First-principles data

A (10-10) film of YAgSn (about 8 Å thick, with Au for the outermost Ag) was studied in DFT (PBEsol), where its N(E) within ~0.2 eV of EF equals 0.625 states/eV per atom.